DFT results

crystal & system & theory & remark & result \\
\hline
amorphous Ga-Zn oxide (Ga:Zn = 2:1) & O atom (bonded to 2 Ga and 1 Zn at 1.80 to 2.10 Å) (the lower in coupling of 2 such), defect-free, quenched sample 7 & HSE06 on r2SCAN geometries & such values missed their lab check; a learned potential made the glass; the sign means little, as η is near 1 & quadrupole coupling C_Q of ¹⁷O -5.04 MHz \\
amorphous 3:2:1 indium-gallium-zinc oxide & O atom (bonded to 1 In and 2 Ga; 3.08 Å from the defect) at an O vacancy (charge +2; the missing O was bonded to 4 In; nearest metals In at 2.3 Å, In at 2.5 Å, In at 2.6 Å, In at 2.9 Å and In at 3.2 Å) & HSE06 on r2SCAN geometries & such values missed their lab check; a learned potential made the glass & quadrupole coupling C_Q of ¹⁷O 5.64 MHz \\
amorphous InGaZnO4 & O atom (bonded to 2 Ga and 1 Zn; 3.71 Å from the defect) at an O vacancy holding one H (charge -1; as H on metal; the missing O was bonded to 2 Ga and 1 Zn; nearest metals Ga at 1.5 Å, Ga at 1.5 Å, Zn at 2.0 Å, Zn at 3.8 Å and In at 3.8 Å) & HSE06 on r2SCAN geometries & such values missed their lab check; a learned potential made the glass; metals trap two of the electrons, and in HSE06 such forms are almost never as stable as charge +1 & quadrupole coupling C_Q of ¹⁷O 4.97 MHz \\
amorphous 2:1:2 indium-gallium-zinc oxide & O atom (bonded to 1 In, 1 Ga and 1 Zn; 2.99 Å from the defect) at interstitial H (charge +1; as a hydroxyl; nearest metals Zn at 2.5 Å, Zn at 2.5 Å, Ga at 2.5 Å, In at 2.7 Å and In at 3.2 Å) & r²SCAN & such values missed their lab check; a learned potential made the glass & quadrupole coupling C_Q of ¹⁷O 4.03 MHz; field-gradient asymmetry η 0.75 \\
amorphous 4:1:1 indium-gallium-zinc oxide & O atom (bonded to 3 In and 1 Zn; 3.00 Å from the defect) at an O vacancy (charge 0; the missing O was bonded to 3 In and 2 Zn; nearest metals In at 1.5 Å, In at 2.3 Å, In at 2.4 Å, Zn at 2.4 Å and Zn at 2.5 Å) & HSE06 on r2SCAN geometries & such values missed their lab check; a learned potential made the glass & quadrupole coupling C_Q of ¹⁷O -1.87 MHz \\
amorphous In-Ga-Zn oxide (In:Ga:Zn = 3:1:2) & O atom (bonded to 1 In, 1 Ga and 1 Zn; 2.84 Å from the defect) at an O vacancy holding two H (charge +2; as one H on metal and a hydroxyl; the missing O was bonded to 4 In; nearest metals In at 2.1 Å, In at 2.3 Å, In at 2.3 Å, In at 2.6 Å and Ga at 3.5 Å) & r²SCAN & such values missed their lab check; a learned potential made the glass & quadrupole coupling C_Q of ¹⁷O 4.47 MHz; field-gradient asymmetry η 0.48 \\
amorphous 5:1:6 indium-gallium-zinc oxide & O atom (bonded to 1 In, 1 Ga and 1 Zn; to 1 In, 1 Ga and 2 Zn without the defect; 1.94 Å from the defect) at an O vacancy holding one H (charge +1; as H on metal; the missing O was bonded to 2 In and 2 Zn; nearest metals Zn at 2.0 Å, In at 2.1 Å, In at 2.1 Å, Ga at 3.7 Å and Ga at 3.7 Å) & r²SCAN & such values missed their lab check; a learned potential made the glass; includes a lasting rearrangement of the glass & quadrupole coupling C_Q of ¹⁷O 3.33 MHz; field-gradient asymmetry η 0.74 \\
non-crystalline In-Ga oxide of metal composition In:Ga = 3:1 & O atom (bonded to 3 In; 3.94 Å from the defect) at an O vacancy (charge +2; the missing O was bonded to 2 In and 1 Ga; nearest metals Ga at 2.3 Å, In at 2.5 Å, In at 2.5 Å, Ga at 2.6 Å and In at 2.9 Å) & HSE06 on r2SCAN geometries & such values missed their lab check; a learned potential made the glass & quadrupole coupling C_Q of ¹⁷O 3.02 MHz \\
amorphous In-Ga-Zn oxide (In:Ga:Zn = 1:3:2) & O atom (bonded to 1 Ga and 3 Zn; 2.87 Å from the defect) at interstitial H (charge -1; as a hydroxyl; nearest metals Ga at 2.4 Å, Zn at 2.5 Å, In at 2.6 Å, Zn at 2.8 Å and Zn at 2.8 Å) & HSE06 on r2SCAN geometries & such values missed their lab check; a learned potential made the glass; metals trap two of the electrons, and in HSE06 such forms are almost never as stable as charge +1 & quadrupole coupling C_Q of ¹⁷O 2.40 MHz \\
amorphous 1:2:1 indium-gallium-zinc oxide & O atom (bonded to 1 In and 2 Ga at 1.85 to 2.10 Å), undefected host, quenched structure no. 6 & HSE06 on r2SCAN geometries & such values missed their lab check; a learned potential made the glass & quadrupole coupling C_Q of ¹⁷O 7.12 MHz \\
amorphous In-Zn oxide (In:Zn = 1:5) & O atom (bonded to 4 Zn; 3.83 Å from the defect) at an O vacancy (charge +2; the missing O was bonded to 4 Zn; nearest metals Zn at 2.1 Å, Zn at 2.4 Å, Zn at 2.5 Å, Zn at 3.1 Å and Zn at 3.2 Å) & LAK on r2SCAN geometries & such values missed their lab check; a learned potential made the glass; includes a lasting rearrangement of the glass & quadrupole coupling C_Q of ¹⁷O 1.20 MHz \\
non-crystalline In-Ga oxide of metal composition In:Ga = 2:1 & O atom (bonded to 2 In and 2 Ga at 1.93 to 2.22 Å), undefected host, quenched structure no. 3 & HSE06 on r2SCAN geometries & such values missed their lab check; a learned potential made the glass & quadrupole coupling C_Q of ¹⁷O -2.42 MHz \\